DFT results

Q: What does HSE06+D3(BJ) give for Hf$_{2}$TiSe$_{4}$S$_{2}$ [P$\bar{1}$, #2]?
A: The formation enthalpy is -1.54 eV atom⁻¹.

Task: estimate the PBEsol result for BaTiV2O8 [P-3m1].
Answer: C$_{33}$ 101.5 GPa, C$_{44}$ 29.79 GPa, VRH Poisson's ratio 0.307, longitudinal sound velocity v$_{l}$ (polycrystalline) 5.678 km/s, isotropic aggregate V$_{S}$ 2.996 km/s and θ$_{D}$ from elastic constants 401.4 K

Q: What does rMS-RPBEl give for TaW$_{2}$Mo$_{5}$ [I4/mmm, #139]?
A: The electronic density of states near the Fermi level (within about 0.2 eV) is 0.473 states/eV per atom.

Q: What does PET-OMat-S (machine-learned potential) give for CsNaAsH [P3m1, #156] (remark: without LO-TO splitting)?
A: The maximum zone-center phonon frequency (no LO-TO splitting) is 1953 1/cm.

Task: estimate the B3LYP result for Cd$_{3}$Hg$_{3}$S$_{2}$Se$_{4}$ [P3m1, #156].
Answer: volume per atom 29.7 Å³/atom

Task: estimate the r2SCAN+SOC result for In$_{4}$N$_{3}$P [P3m1, #156].
Answer: formation enthalpy -0.03 eV atom⁻¹

Task: estimate the LDA result for MgZn2SbS4 [I-42m].
Answer: calculated band gap E$_{g}$ 0.00 eV

Task: estimate the PBEsol result for YNbS$_{4}$ [P2/c, #13] (remark: without LO-TO splitting).
Answer: maximum zone-center phonon frequency (no LO-TO splitting) 426 1/cm

Task: estimate the rVV10 result for HfSnS$_{2}$Se$_{2}$ [Cm, #8] (-3% axial strain in the [001] direction).
Answer: calculated band gap E$_{g}$ 0.00 eV

Q: What does LDA give for scheelite-type BaWO4 [I41/a] (remark: doubtful: it includes the strain energy of another functional's geometry)?
A: The formation enthalpy is -2.94 eV atom⁻¹.
As measured, it has a formation enthalpy of -407.7 kcal/mol (298 K).

Q: What does AM05 give for RbBeSb [P$\bar{6}$m2, #187]?
A: The m$_{h}$* (harmonic average over directions) is 0.304 m₀, the VRH shear modulus G is 22.26 GPa, the modulus of elasticity (Hill average) is 53.74 GPa, the C$_{11}$ is 88.62 GPa and the C$_{12}$ is 22.75 GPa.

Q: What does HSE06 give for Ga$_{4}$S$_{4}$TeSe [Imm2, #44]?
A: The calculated band gap E$_{g}$ is 3.05 eV.

Task: estimate the HSE06 result for ScSi$_{2}$ [P2$_{1}$/m, #11].
Answer: calculated band gap E$_{g}$ 0.00 eV

Q: What does PET-OMat-S (machine-learned potential) give for In$_{2}$GaAlN$_{4}$ [I$\bar{4}$, #82]?
A: The isotropic average of the lattice thermal conductivity tensor at 300 K is 47.66 W m-1 K-1, the 300 K lattice thermal conductivity (LTC) transverse to the c axis is 49.75 W m-1 K-1, the c-axis phonon thermal conductivity κ$_{ph}$ at T = 300 K is 43.50 W m-1 K-1 and the average κ$_{L}$ at 300 K (isotopically pure) is 48.31 W m-1 K-1.

Q: What does PET-OMat-S (machine-learned potential) give for IrPTe [P2$_{1}$3, #198]?
A: The longitudinal sound velocity v$_{l}$ (polycrystalline) is 5.290 km/s, the isotropic aggregate V$_{S}$ is 3.093 km/s and the θ$_{D}$ from elastic constants is 384.2 K.

Q: What does HSE06 give for Ga$_{2}$Al$_{4}$P$_{3}$Sb$_{3}$ [P$\bar{4}$m2, #115]?
A: The calculated band gap E$_{g}$ is 1.15 eV.

Task: estimate the TASK result for PbMn$_{2}$I$_{6}$ [C2/m, #12].
Answer: largest local magnetic moment (spin contribution) 4.605 μB

Task: estimate the PBEsol result for LiCuGa$_{2}$Se$_{4}$ [I$\bar{4}$, #82].
Answer: θ$_{D}$ from elastic constants 257.3 K

Q: What does RPA@r2SCAN give for Ta$_{2}$VC$_{3}$ [P$\bar{3}$m1, #164]?
A: The formation enthalpy is -0.64 eV atom⁻¹.

Task: estimate the HISS result for C15 TaV$_{2}$ (remark: without LO-TO splitting).
Answer: maximum zone-center phonon frequency (no LO-TO splitting) 295 1/cm

Task: estimate the PBEsol result for MoCuAl [I4mm, #107].
Answer: ρλ perpendicular to the c-axis 8.831 10⁻¹⁶ Ω m² and ρλ figure of merit for c-axis transport 14.93 10⁻¹⁶ Ω m²

Task: estimate the PBEsol result for Sc$_{3}$CoAl$_{3}$Ge$_{2}$ [P$\bar{6}$2m, #189] ((10$\bar{1}$0) plane strained biaxially by +0.5%) (remark: without LO-TO splitting).
Answer: maximum zone-center phonon frequency (no LO-TO splitting) 386 1/cm

Q: What does r²SCAN give for MgCdZn2Te4 [Cm]?
A: The average high-frequency dielectric constant is 6.947 and the mean long-wavelength refractive index is 2.636.

Task: estimate the r²SCAN result for Al2InGa2As5 [Cm].
Answer: density ρ 4.754 g cm⁻³, mean nearest-neighbour (NN) spacing 2.470 angstrom, cell length a 21.17 angstrom, cell length b 4.070 angstrom, c lattice constant 5.754 angstrom and lattice angle β of the conventional cell 105.8 °

Q: What does r²SCAN give for Co$_{2}$NiAl$_{3}$ [C2/m, #12] ((001) plane strained biaxially by -4.5%)?
A: The volume per atom is 11.3 Å³/atom.

Task: estimate the Stillinger-Weber (force field) result for Cd$_{3}$HgS$_{2}$Se$_{2}$ [R3m, #160] ((10$\bar{1}$0) plane strained biaxially by +3%).
Answer: lowest optical phonon frequency at Γ (imaginary shown as negative) 45.16 1/cm

Task: estimate the PBEsol result for LuScAu$_{2}$O$_{6}$ [P2/m, #10] ((100) plane strained biaxially by +3%).
Answer: lowest optical phonon frequency at Γ (imaginary shown as negative) 46.99 1/cm

Q: What does r²SCAN give for Y$_{2}$NS [R3m, #160]?
A: The electronic density of states near the Fermi level (within about 0.2 eV) is 0.457 states/eV per atom, the mean Fermi speed is 3.707 10⁵ m/s, the Drude plasma energy ħω_p averaged over directions is 3.286 eV, the ħω_p,ab is 3.823 eV, the c-axis Drude plasma frequency is 1.779 eV and the (ρλ)_avg over directions is 18.85 10⁻¹⁶ Ω m².

Task: estimate the r²SCAN result for TaCo$_{3}$ [Pmmn, #59].
Answer: electronic density of states near the Fermi level (within about 0.2 eV) 0.719 states/eV per atom, spin polarization near E$_{F}$ -50.72 % and largest local magnetic moment (spin contribution) 1.498 μB

Task: estimate the LDA result for Ag$_{2}$In [C2/c, #15] (remark: doubtful: it includes the strain energy of another functional's geometry).
Answer: formation enthalpy -0.06 eV atom⁻¹

Q: What does TM give for full-Heusler MnRh$_{2}$Sb [Fm$\bar{3}$m, #225]?
A: The electronic density of states near the Fermi level (within about 0.2 eV) is 0.920 states/eV per atom, the mean Fermi speed is 3.179 10⁵ m/s, the spin polarization near E$_{F}$ is -42.92 % and the largest local magnetic moment (spin contribution) is 3.828 μB.

Task: estimate the TM result for HfWSSe3 [P3m1].
Answer: electronic density of states near the Fermi level (within about 0.2 eV) 0.216 states/eV per atom